Q: What does binary-encounter-Bethe (BEB) theory on G0W0 levels//ωB97X-D3(BJ) give for gaseous NiCp(OH) (name: (cyclopentadienyl)(hydroxo)nickel) (remark: not checked against measurements)?
A: The total ionisation cross section σ_ion for 10 eV electrons is 0.240 Å², the total ionisation cross section σ_ion for 12 eV electrons is 1.00 Å², the total ionisation cross section σ_ion for 15 eV electrons is 2.57 Å², the total ionisation cross section σ_ion for 20 eV electrons is 5.76 Å², the total ionisation cross section σ_ion for 30 eV electrons is 10.7 Å² and the total ionisation cross section σ_ion for 50 eV electrons is 15.3 Å².

Q: What does r2SCAN+rVV10 with PBEsol's Born charges and ε∞ give for Sr-site-substituted SrTiO3 in the perovskite structure (4 Ba per 8 f.u.) (one quasi-random cell, (111) film clamped to the lattice of SrRuO3, space group Cc, pseudocubic axes a ≤ b ≤ c, single domain at 0 K and fixed strain) (remark: this method missed its lab check; functionals disagree over twofold along one direction; for one orientation of the dopants; the cell is polar, so this may be a frozen ferroelectric's response; omits the quantum motion that keeps real SrTiO3 non-polar)?
A: The average static dielectric constant is 126, the zero-frequency dielectric constant for E ⊥ film plane is 87.7, the static dielectric constant along a is 127, the static κ along the b axis is 127 and the static dielectric constant along c is 124.

Q: What does HSE06 (partly with r2SCAN force constants) + T-matrix and Boltzmann transport give for carbon incorporated on the oxygen sublattice in wurtzite ZnO (1E20 defects/cm3 of charge +4, C shifted off its lattice site (interstitial-like, adjacent vacancy), phonon scattering by carriers not included) (remark: the same calculation in r2SCAN missed its lab check on dopants that give free carriers; the defect's scattering is probably a little low; from a small supercell, whose images affect the defect strongly; the longest shear waves are probably too slow; rough, as an atom is too loosely held to be harmonic; the force constants are rough)?
A: The mean phonon-defect scattering rate at 0.5 THz (force-constant perturbation only) is 3.5 ns⁻¹ and the mean phonon-defect scattering rate at 1 THz (force-constant perturbation only) is 190 ns⁻¹.

Task: estimate the optB88-vdW//rev-vdW-DF2 result for EtCpH adsorbed on Al-terminated NiAl(100) (EtCpH: 1-ethylcyclopentadiene) (remark: the same calculation in rev-vdW-DF2 missed its lab check).
Answer: adsorption energy E_ads (negative = bound) -2.82 eV and ΔE_f [CH4(g)/H2(g) reference] 4.26 eV

Q: What does r2SCAN give for a Zn atom (bonded to 4 O; 3.43 Å from the defect) at interstitial H (charge +1; as a hydroxyl; nearest metals In at 2.5 Å, In at 2.5 Å, In at 2.6 Å, In at 3.1 Å and Ga at 3.3 Å) in a-InGaZnO (In:Ga:Zn = 3:2:1) (remark: not checked against measurements; a learned potential made the glass; without the cell's charged background, about 0.2 eV higher per unit of positive charge; with the core hole its sign may differ)?
A: The initial-state Zn 1s core-level binding energy shift relative to the Zn average in the defect-free film is 0.31 eV and the Zn 1s binding energy shift in the initial-state approximation, relative to the same atom without the defect is 0.02 eV.

Q: What does RPBE ΔSCF on r2SCAN+rVV10 geometries give for a W atom (in Cl4W; bonded to 4 Cl, and to 4 Co of the surface) of the adsorbed product of the step WCl5 → WCl4* + Cl* on bare Co(0001) (coverage 1.19 per nm²) (remark: not checked against measurements; the program warned about the relaxation's electronic state; the product may have lower forms; about the mean of a spin-split line; less sure for a transition metal in a compound)?
A: The XPS chemical shift of W 4f7/2 vs. W bonded to 6 F in WF6(g) (adsorbate-free surface work function added) is -8.09 eV.

Task: estimate the r2SCAN ΔSCF result for a Ga atom (neighbours O at 1.79, 1.79, 1.87 and 1.94 Å; nearest metal Ga at 2.69 Å; 2.29 Å from the defect) at interstitial H (charge +1; as a hydroxyl; nearest metals Ga at 2.3 Å, Ga at 2.5 Å, In at 2.5 Å, Ga at 2.6 Å and Ga at 3.0 Å) in amorphous In-Ga-O with In:Ga = 1:5 (remark: not checked against measurements; a learned potential made the glass; without the cell's charged background, about 0.2 eV higher per unit of positive charge).
Answer: gallium 2p core-level binding energy minus its mean value in the film without defects -0.05 eV

Task: estimate the RPBE//r2SCAN+rVV10 result for the reaction O-AlMe2* + H2O2 → O-AlMe(OMe)* + H2O (oxidant's insertion; following O-H* + AlMe3 → O-AlMe2* + CH4; the grafted Al is bonded to one O and one OH of the surface) on low-cristobalite SiO2(101) carrying 4.9 single (Q³) SiOH groups per 100 Å² (1.63 nm² surface cell) (remark: not checked against measurements).
Answer: E(pre-reaction complex) − E(surface) − E(gas-phase reactant) -0.33 eV, reaction energy after byproduct desorption, relative to the separated reactants -3.93 eV, E(adsorbed products before desorption) − E(separated reactants) -4.36 eV and ΔE_des (gaseous product) 0.43 eV

Q: What does r2SCAN-D4//ωB97X-D3(BJ) give for the bimolecular gas-phase exchange RuF5 + BCl3 → RuClF4 + BCl2F (remark: not checked against measurements)?
A: The ΔH of reaction at 298 K is -118.4 kJ mol⁻¹.

Q: What does ωB97X-D3(BJ) give for gaseous CoCp(NMe3) (name: (cyclopentadienyl)(trimethylamine)cobalt)?
A: The shortest center-to-ligand Co-C distance is 2.121 Å, the maximum Co–C distance (central atom to ligand) is 2.183 Å, the distance between the cobalt and nitrogen atoms is 2.050 Å and the Cnt–Co–N angle (Cnt = cyclopentadienyl centroid) is 151 degrees.

Task: estimate the r2SCAN on r2SCAN+rVV10 geometries result for a C atom (in C4H12HfN2; bonded to 3 H and N; one of 4 alike) of the adsorbed product of the step Hf(NMe2)3* → Hf(NMe2)2* + NMe2* (earlier: Hf(NMe2)4 dissociates at its bond to NMe2) on bare non-crystalline InGaZnO4 (surface coverage 0.86 nm⁻²) (remark: one small patch, and a learned potential made the glass; the product may have lower forms).
Answer: ground-state partial charge on C from Bader analysis 0.40 e, Bader charge of C with the core hole (hole charge included) -0.74 e, number of electrons gained by the adsorbate on core-hole formation from Bader analysis, which overestimates the charge transfer 0.21 and highest minus lowest initial-state C 1s core-level shift (CLS) among like atoms 0.77 eV

Task: estimate the PBEsol at r2SCAN's lattice result for arsenic on a lattice site complexed with interstitial carbon in diamond (C) (charge +2, C1 but nearly Cs symmetry, local vibrational mode: the 2nd highest of 3 found about its light atoms).
Answer: harmonic frequency ω 1630 cm-1

Q: What does rev-vdW-DF2 give for an ordered monolayer of the thiol C6H5F9S (R-SH → RS* + ½ H2, R = 1H,1H,2H,2H-perfluorohexyl) on bare Ru(0001) substrate (1-molecule cell, 2.27 molecules/nm²) (remark: this kind of calculation missed its lab check; such changes were mostly too negative)?
A: The coating-induced work function change is -1.11 eV.

Task: estimate the HSE06 ΔSCF on r2SCAN+rVV10 geometries result for an O atom (in C8H10O2Ru; bonded to C, and to Hf of the surface) of the adsorbed product of the step Ru(dmbd)(CO)3 → Ru(dmbd)(CO)2* + CO (dmbd = 2,3-dimethylbutadiene) on OH-terminated m-HfO2(-111) (terminal OH: 2.3 nm⁻², bridging OH: 2.3 nm⁻²) (surface coverage 0.76 nm⁻²) (remark: its lab check passed, but had no case like this; the product may have lower forms).
Answer: binding energy E_b of the oxygen 1s level with respect to the vacuum level of the surface without adsorbates (calibrated to one measured line) 538.01 eV and ΔE_B(O 1s) relative to the substrate line 2.82 eV

Q: What does r2SCAN+rVV10 give for the reaction P=O + H2 → P(H)-OH of one molecule with one P=O bond in Si28B6P4O75 glass (a borophosphosilicate with Si, B and P in the atomic proportions 14:3:2) (at one 1.46 Å bond picked for a low transition state, with the attacked P bonded to O at 1.46, O at 1.56, O at 1.57 and O at 1.58 Å, and the double bond's O to 1 P) (remark: this method missed its lab check on reaction energies; the glass is a bond-switching model)?
A: The reaction free energy ΔG (T = 25 °C, p = 1 bar for each gas) is 0.99 eV, the reaction free energy ΔG (T = 400 °C, p = 1 bar for each gas) is 1.51 eV and the reaction free energy ΔG (T = 900 °C, p = 1 bar for each gas) is 2.22 eV.

Q: What does harmonic transition-state theory on r2SCAN+rVV10//rev-vdW-DF2 give for the loss of one H atom from adsorbed CH3 to the Rh(100) surface, leaving CH2* and H* (remark: the same calculation in rev-vdW-DF2 missed its lab check on barriers)?
A: The 200 °C forward rate constant, log10(k/s⁻¹) is 10.2, the 300 °C forward rate constant, log10(k/s⁻¹) is 10.7, the 400 °C forward rate constant, log10(k/s⁻¹) is 11.1 and the log10 k_b (s⁻¹ per site, unit coverages) at 300 °C is 6.5.